| compound | symmetry | system | theory | remark | result |
|---|---|---|---|---|---|
| aqueous HF + H3PO4 etch step that breaks the Si-N bond of the SiCN model cluster Si(CH3)(NH2)2-NHSiH3 | - | explicit solvation by 3 extra waters, 1 molar etchant in preassociated form, associative channel | ωB97M-V/C-PCM//B3LYP-D4 | this method missed its lab check; the change with temperature is unreliable; probably overstates the barrier, as another protonated group would leave first; another of the molecules may react from a side branch more easily; ωB97M-V's Si-N barriers are far below those from measured etch rates | base-10 logarithm of the per-bond Eyring rate in s⁻¹ at 80 °C and a pre-associated etchant concentration of 1 mol L⁻¹ 5.3; base-10 logarithm of the per-bond Eyring rate in s⁻¹ at 160 °C and a pre-associated etchant concentration of 1 mol L⁻¹ 6.7 |
| the aqueous cleavage of the Ge-O bond of Ge(GeH3)3-OGeH3 (a cluster model of germanium's native oxide) by H3PO4 | - | 3 further explicit waters, etchant at 1 mol/L, associative path | PBE0-D3(BJ)/SMD//B3LYP-D4 | this method missed its lab check; no saddle was found, so a constrained structure stands in for it | G(TS2) − G(separated reactants) for the Ge–O bond-breaking step at 25 °C 27.5 kJ/mol |
| β-Ga2O3 | C2/m | Li on Ga's site next to S on O's site, charge -2, on the O site with 3 Ga at 1.84 to 1.94 Å and the Ga site with 4 O at 1.84 to 1.87 Å, atom: S with 2 Ga at 2.24 Å, 1 Li at 2.27 Å and 2 O at 2.86 to 2.87 Å, part of the defect | r2SCAN ΔSCF | such values missed their lab check, which had only other elements | ΔEB(S 2p) relative to S_O (q = 0) -1.60 eV; initial-state contribution to the S 2p core-level shift relative to substitutional S on the O site in charge state 0 -1.56 eV; final-state component of the S 2p CLS (vs. S_O with q = 0) -0.04 eV |
| a stack of MoSe2, MoSe2 and WSe2 (bottom to top) in AbA BaB CbC stacking | - | sites lettered from the bottom, anions in capitals, strained to a common lattice | rev-vdW-DF2 | not checked against measurements; sensitive to the choice of valence shells | interlayer binding energy per unit area per interface 22.78 meV/Å^2 |
| inward diffusion of S at the Mo(111) surface | - | 1.9 S atoms/nm², from its most stable site on the surface to that 2.15 to 4.3 Å deep | r2SCAN+rVV10 + harmonic transition-state theory on rescaled rev-vdW-DF2 geometries and vibrations | not checked against measurements; the saddle leads to a state with a displaced host atom | common logarithm of the first-order rate constant (s⁻¹) at 200 °C -62.3; common logarithm of the first-order rate constant (s⁻¹) at 300 °C -49.3; common logarithm of the first-order rate constant (s⁻¹) at 400 °C -40.2 |
| the aqueous cleavage of the Si-Si bond of SiH2(OH)-SiH3 (a cluster model of silicon) by NH2O⁻ | - | 3 further explicit waters, etchant at 1 mol/L, associative path | DLPNO-CCSD(T)/CBS//B3LYP-D4 plus ωB97M-V/SMD solvation | this method missed its lab check; the change with temperature is unreliable | log10 of the Eyring rate constant per bond (s⁻¹) at 80 °C and 1 M etchant 7.9 |
| SiH3Cl* dissociation into SiH2Cl* and H* on the Si-terminated (112) surface of tetragonal WSi2 with 8.0 preadsorbed Cl atoms per nm² | - | in-plane cell area 1.24 nm² | harmonic transition-state theory on optB88-vdW//rev-vdW-DF2 | the same calculation in rev-vdW-DF2 missed its lab check on clean surfaces' barriers; the surface itself rearranges; the layer has a lower arrangement that the search missed; the layer rearranges into a higher form than its reference, and a lower one may exist; may include a further rebuilding of the surface | log10 of the forward rate constant in s⁻¹ at 200 °C -2.7; log10 of the forward rate constant in s⁻¹ at 300 °C -0.2; log10 of the forward rate constant in s⁻¹ at 400 °C 1.6 |
| gaseous RuBr2 | - | name: ruthenium dibromide | G0W0@ωB97X-D3(BJ)//ωB97X-D3(BJ) | not checked against measurements | EB of occupied level 13 (numbered from the HOMO, degenerate levels grouped) 23.8 eV |
| ordered Hf0.5Zr0.5O2 | Cmmm | Rh substituting for Hf | DD-RSH-CAM | - | no-phonon line energy for electron trapping by the defect in charge state 0 4.33 eV; lattice relaxation energy for electron capture by the 0 charge state 0.94 eV; average phonon energy for electron capture in charge state 0 82 meV; lower bound on the HR factor for electron capture at charge 0 11.4; configuration-coordinate crossing-point barrier for electron capture by the 0 charge state 3.08 eV; Eem (radiative e⁻ capture, initial charge 0) 3.39 eV |
| single arsenic vacancy near the interface of fully strained Al0.25Ga0.75As on (001)-oriented GaAs | - | 3.5 Å into the GaAs from interface 1, at a site bonded to 4 Ga, Fermi level at the VBM of GaAs, against grey As | HSE06 hybrid DFT | one site in one model; the defect moves or rebonds away from this site; not converged with the cell's size; not checked against measurements | E_form(q = -2) 5.54 eV; E_form(q = -3) 6.26 eV |
| amorphous In-Ga oxide (In:Ga = 1:1) | - | O atom (bonded to 1 In and 2 Ga; 3.55 Å from the defect) at an O vacancy (charge +2; the missing O was bonded to 3 In and 1 Ga; nearest metals In at 2.4 Å, In at 2.5 Å, Ga at 2.7 Å, In at 2.7 Å and Ga at 3.2 Å) | LAK on r2SCAN geometries | such values missed their lab check; a learned potential made the glass; the structure isn't a minimum in HSE06 | ¹⁷O NMR quadrupolar coupling parameter C_Q 4.73 MHz |
| bixbyite Y2O3 | - | N–H defect pair (N_O–H_i), charge +1, spin 1/2, about C1 symmetry, nucleus: O with 4 Y at 2.19 to 2.31 Å, 4.55 Å from the atom with the most spin | PBEsol on HSE06 geometries | this charge is never the stable one | ¹⁷O A_iso -3.02 MHz; axial component of the ¹⁷O hyperfine tensor, (A∥ − A_iso)/2 -7.53 MHz; ¹⁷O NQCC -0.66 MHz; atomic spin population (Voronoi partitioning) 0.050 electrons |
| a free-standing (101) film of 6 cation layers cut from tetragonal (P42/nmc) Hf0.5Zr0.5O2 | - | indexed on a 3.6 × 3.6 × 5.2 Å cell, Hf and Zr in alternate planes, with 2 H2O taken up on each face, doped with 2 Y for Hf and 1 O vacancy per 45 Å² cell, dopants in the second cation layer at the face with the higher vacuum level before doping | r2SCAN on r2SCAN+rVV10 geometries | not checked against measurements | solution energy relative to bixbyite Y2O3 and monoclinic HfO2 -0.353 eV per Y |
| 1 ML H(fcc)/Ru(0001) | - | intact adsorbed SiMe3(NEt2), areal coverage of 0.99 per square nanometer | r2SCAN on r2SCAN+rVV10 geometries | at best metastable, as a reacted form is lower | surface work function in the presence of the adsorbate 4.62 eV |
| gas-phase ligand exchange between SiHCl3 and SiF4 to form SiCl3F and SiHF3 | - | - | PW6B95-D3(BJ)//ωB97X-D3(BJ) | not checked against measurements | enthalpy of reaction at 298 K 4.5 kJ/mol |
| W(110), with half a layer of O in threefold hollows (2×1) | - | band of the antisymmetric W-O stretch of O bonded to Si and three W (the higher in wavenumber of 2 such; one mode per cell) at the reacting site after the step SiMe3(NMe2) → SiMe3* + NMe2*, 1.1 nm² cell | r2SCAN+rVV10 | such values missed their lab check in r2SCAN+rVV10; the product may have lower forms | harm. freq. 441 cm^-1; harmonic band position after H → D exchange 426 cm^-1 |
| solid Os(C14H20Si2) (C14H20Si2 has SMILES C[Si](C)(c1ccc[cH-]1)[Si](C)(C)[c-]1cccc1) | - | molecular crystal, space group P21/c, 4 formula units per primitive cell | rev-vdW-DF2 | - | mean bond length ⟨d(Os–C)⟩ 2.198 angstrom; shortest C···H contact between neighbouring molecules 2.56 angstrom; shortest intermolecular H···H distance 2.20 angstrom; shortest intermolecular C···C distance 3.61 angstrom; shortest Os···C contact between neighbouring molecules 4.04 angstrom |
| subsurface S interstitial in Pt(111) | - | S coverage of 2.1 atoms/nm², most favorable site 2.15 to 4.3 Å beneath the surface | rev-vdW-DF2 | in this small cell a structure with slid planes lies lower | S vibrational frequency (lowest of three modes, frozen lattice) 344 cm^-1; frequency ν of the second stiffest of the three localized S modes with the host held fixed 344 cm^-1; S vibrational frequency (highest of three modes, frozen lattice) 404 cm^-1 |
| cubic ZnTe | - | O substituting for Te, 1 x 10^20 uncharged defects per cm³, oxygen relaxed away from the ideal site | HSE06 (partly with r2SCAN force constants) + T-matrix and Boltzmann transport | the same calculation in r2SCAN missed its lab check | κL reduction at 300 K 55 %; excess thermal resistivity at 300 K 67 m K/kW |
| clean Ag(111) single-crystal surface | - | ordered monolayer of the alcohol C8H18O (R-OH → RO* + ½ H2, R = octyl), 4.63 molecules/nm², 1 per cell | r2SCAN+rVV10 on rev-vdW-DF2 geometries | this kind of calculation missed its lab check; such changes were mostly too negative | work function change upon coating -0.79 eV |
| non-crystalline In–Ga–Zn oxide with [In]:[Ga]:[Zn] = 1:1:4 | - | O atom (bonded to 2 In, 1 Ga and 1 Zn; 3.88 Å from the defect) at an O vacancy with one H 3.0 Å away (charge -1; as H on metal; the missing O was bonded to 1 In and 2 Zn; the metals nearest to the vacant site are In at 1.5 Å, Zn at 1.7 Å, Zn at 2.6 Å, Ga at 3.1 Å and Zn at 3.1 Å) | r2SCAN meta-GGA | such values missed their lab check; a learned potential made the glass; metals trap two of the electrons, and in HSE06 such forms are almost never as stable as charge +1; the sign means little, as η is near 1 | ¹⁷O NMR quadrupolar coupling parameter C_Q 2.82 MHz; asymmetry parameter of the nuclear quadrupole interaction 0.95 |
| gas-phase dissociative electron attachment e⁻ + IrCp(CO) → Ir(CO) + Cp⁻ | - | - | CCSD(T)//ωB97X-D3(BJ) | not checked against measurements; a ground state's spin is unsure | 0 K thermochemical threshold energy 1.37 eV |
| wurtzite GaN | - | Mg–S defect pair (Mg_Ga–S_N), global-minimum configuration found for each charge state | HSE06 hybrid DFT | not checked against measurements | ΔE^f (q = 0, hydrostatic, ΔV/V0 = -1.5%) 269 meV; ΔE^f (q = 0, hydrostatic, ΔV/V0 = +1.5%) -264 meV; strain-induced shift in formation energy under -2% in-plane biaxial strain on (001), charge state q = 0 620 meV; strain-induced shift in formation energy under +2% in-plane biaxial strain on (001), charge state q = 0 -621 meV; ΔEf (q = 0) at -1% strain under uniaxial stress along [100] 104 meV; ΔEf (q = 0) at +1% strain under uniaxial stress along [100] -108 meV |
| HfSiO4 | I41/amd | B on Si's site next to P on Si's site, charge 0, Cs symmetry, local vibrational mode: the 6th highest of 6, mostly of atoms other than the defect's P and B, in a phonon gap | r2SCAN meta-GGA | - | kinetic energy distribution (KED) fraction for the most strongly contributing of 4 O atoms located 1.51 Å from the defect B 0.24; KE(O)/KE(mode) for O at 1.51 Å from defect B (2nd highest ratio of 4 such atoms) 0.21; fractional contribution to the mode's kinetic energy from the 3rd largest contributor of 4 oxygen atoms 1.51 Å from the defect's boron 0.21; mode kinetic energy fraction on the 4th largest contributor of the 4 O neighbours 1.51 Å from the defect's B 0.18 |
| reaction Rh(cod)(Cp)* + H* → Rh(cod)* + CpH* on Rh(100) | - | cod: 1,5-cyclooctadiene | harmonic transition-state theory on optB88-vdW//rev-vdW-DF2 | the same calculation in rev-vdW-DF2 missed its lab check on barriers; the path may rise further; only an estimate, as no saddle converged | log₁₀(k1/s⁻¹), forward step, per site with θ = 1 for each adsorbed reactant, T = 200 °C 10.1; log₁₀(k1/s⁻¹), forward step, per site with θ = 1 for each adsorbed reactant, T = 300 °C 10.4; log₁₀(k1/s⁻¹), forward step, per site with θ = 1 for each adsorbed reactant, T = 400 °C 10.7; log10(k_rev/s⁻¹) at 300 °C, per site at unit coverages -4.6 |
| α-cristobalite SiO2(101) with a single-silanol density of 4.9 nm⁻² | - | band of the O-H stretch of OH bonded to Si and Zr (one mode per cell) at the reacting site after the step Zr-O-H* + Hf(NMe2)4 → Zr-O-Hf(NMe2)3* + HNMe2 (earlier: ZrCl4 binds at O-H and loses Cl as HCl, then H2O replaces the grafted group's Cl with OH, releasing HCl (three times)), in-plane cell area of 1.6 nm² | rev-vdW-DF2 | not checked against measurements; the product may have lower forms | IR band intensity per simulation cell (electric field along the surface normal) 8.9 km/mol |
| amorphous In-Zn oxide (In:Zn = 2:1) | - | O atom (bonded to 3 In and 1 Zn; 2.82 Å from the defect) at an O vacancy holding two H (charge 0; as two H on metals; the missing O was bonded to 4 In; nearest metals In at 1.7 Å, In at 2.4 Å, In at 2.4 Å, In at 2.8 Å and Zn at 3.7 Å) | HSE06 on r2SCAN geometries | such values missed their lab check; a learned potential made the glass; includes a lasting rearrangement of the glass; the sign means little, as η is near 1 | ¹⁷O NMR quadrupolar coupling parameter C_Q 2.28 MHz |
| Cu in place of Si at the MoSi2(110) (tetragonal) / TiN(111) (Ti-terminated) coincidence interface | - | on the most strongly compressed Si site, 0.71 nm²/solute, 4:9 matched surface cells, rotated 0.1°, TiN strained by 0.9%/0.6% | r2SCAN meta-GGA | not checked against measurements; an idealized interface, with no sites tried inside the TiN | segregation energy relative to a substitutional site in bulk MoSi2 (negative = favorable segregation) -0.32 eV |
| Cu monomer at an A step (square microfacet) on Ti(0001) | - | - | transition-state theory on PBEsol | the same calculation in r2SCAN+rVV10 missed its lab check on barriers; the program warned about an electronic state | ledge-diffusion hop rate per path along the step bottom at 25 °C 1.7e+07 s⁻¹; ledge-diffusion hop rate per path along the step bottom at 100 °C 1.9e+08 s⁻¹; ledge-diffusion hop rate per path along the step bottom at 250 °C 3e+09 s⁻¹; ledge-diffusion hop rate per path along the step bottom at 400 °C 1.4e+10 s⁻¹ |
| inward diffusion of O at the Si-terminated C49-TiSi2(021) surface | - | axes a < c < b, the most weakly bound atom of an adsorbed layer of 9.8 O atoms/nm² (8 per cell), with the others left on the surface, from its most stable site up to 2.37 Å deep to that 2.37 to 4.73 Å deep | rev-vdW-DF2 | not checked against measurements; the real surface would probably be partly covered by its own adatoms; the layer reconstructs the surface, and other reconstructions may be lower; a whole plane shifted sideways, so it may depend on the slab's size; metastable, as a structure with another adatom moved lies over 1 eV lower | overall barrier height excluding zero-point energy 1.64 eV; ZPE correction to Ea -0.03 eV; rate prefactor ν at 300 °C 8.3e+12 s⁻¹ |
| uncovered (111) face of aluminum | - | Co atom (in C5H5Co; bonded to 5 C, and to 4 Al of the surface) of the adsorbed product of the step Co(C5H5)(CO)* → Co(C5H5)* + CO* (earlier: CoCp(CO)2 dissociates at its bond to CO), areal coverage of 0.91 per square nanometer | r2SCAN ΔSCF on r2SCAN+rVV10 geometries | not checked against measurements; the product may have lower forms; less sure for a transition metal in a compound | core-level Co 2p3/2 binding-energy shift (relative to Co bonded to 7 C in gaseous CoCp(CO)2, after adding the adsorbate-free surface's work function) -3.89 eV; initial-state part of the Co 2p3/2 shift (relative to Co bonded to 7 C in gaseous CoCp(CO)2, after adding the adsorbate-free surface's work function) -0.70 eV; final-state (screening) part of the Co 2p3/2 shift (relative to Co bonded to 7 C in gaseous CoCp(CO)2, after adding the adsorbate-free surface's work function) -3.19 eV |
| added carbon atom in amorphous Ir45Ta55 | - | single cell, most stable site, Ta neighbors at 2.11, 2.14, 2.19, 2.22, 2.34, 2.42 Å | r2SCAN meta-GGA | a learned potential made the glass | q_Bader(C) -1.90 e; approximate partial volume of C 4.5 Å^3; max. host atom displacement (Ta moves most) 0.62 angstrom |